Calculated properties

r²SCAN run on rhombohedral Zr2V3W (space group R-3m) finished: density of states within about 0.4 eV of the Fermi level = 1.368 states/eV per atom
OFR2 run on monoclinic FeCo2NiB4 (space group Pm), carbon atom occupying a boron lattice site (site 3 of 4), 1/16 substitution finished: density of states within about 0.4 eV of the Fermi level = 0.400 states/eV per atom
r2SCAN+SOC run on triclinic Ge2SbS3 (space group P-1), neutral antimony vacancy, calculated in a cell of 36 atoms finished: density of states within about 0.4 eV of the Fermi level = 0.199 states/eV per atom
optPBE-vdW run on La2Ni2GeSi (space group P-6m2), Pt substituting for Ni (next to 3 Ge), 1 in 8 finished: density of states within about 0.4 eV of the Fermi level = 0.915 states/eV per atom
r²SCAN run on tetragonal Ti2ZrCoRh2 (space group I4mm) finished: density of states within about 0.4 eV of the Fermi level = 0.680 states/eV per atom, spin polarisation near the Fermi level = 17.45 %
HISS run on orthorhombic CuNiAl3 (space group Cmcm) (remark: doubtful: it relaxed to a cell whose proportions differ from the given one's by over 8%) finished: density of states within about 0.4 eV of the Fermi level = 0.245 states/eV per atom, energy of mixing from Ni2Al3 and Cu2Al3 in the I4/mmm structure = 29.36 meV/atom
AM05 run on PdZn7 (space group Fm-3m), Al substituting for Zn (next to 12 Zn), 1 in 28 finished: density of states within about 0.4 eV of the Fermi level = 0.272 states/eV per atom
r2SCAN+SOC run on MgYAg6 (space group C2/m), Lu substituting for Y, 1 in 4 finished: density of states within about 0.4 eV of the Fermi level = 0.358 states/eV per atom
PBEsol run on monoclinic La3PSe2 (space group C2/m), neutral selenium vacancy (site 2 of 3), calculated in a cell of 36 atoms finished: density of states within about 0.4 eV of the Fermi level = 0.519 states/eV per atom
optPBE-vdW run on orthorhombic Zr4CO (space group Pnc2), neutral zirconium vacancy (next to 2 C and 1 O), calculated in a cell of 24 atoms finished: density of states within about 0.4 eV of the Fermi level = 0.750 states/eV per atom
WC run on monoclinic Ca6ZnAl (space group C2/m), neutral calcium vacancy (12-fold site), calculated in a cell of 32 atoms finished: density of states within about 0.4 eV of the Fermi level = 0.869 states/eV per atom
r2SCAN+D3(BJ)-ATM run on Zr2AgAl (space group P4/mmm), neutral Al vacancy, 32-atom cell finished: density of states within about 0.4 eV of the Fermi level = 0.766 states/eV per atom